## PaSbO4 (I4_1/amd)
DFT-r2SCAN results
cell volume per atom: 13.2 Å³ per atom